Simulation summary

MS1 run on orthorhombic Pb₄BaTeS₄ in Imm2 (remark: doubtful: it includes the strain energy of another functional's geometry) finished: alloy formation enthalpy from the Immm parent compounds BaPb₄Te₅ and BaPb₄S₅ = 7.323 meV/atom
MS1 run on orthorhombic Pb₄BaTe₂S₃ in Imm2 (remark: doubtful: it includes the strain energy of another functional's geometry) finished: alloy formation enthalpy from the Immm parent compounds BaPb₄Te₅ and BaPb₄S₅ = 35.75 meV/atom
DFT (r2SCAN) run on orthorhombic Pb₄BaTe₄S in Immm finished: alloy formation enthalpy from the Immm parent compounds BaPb₄Te₅ and BaPb₄S₅ = 13.64 meV/atom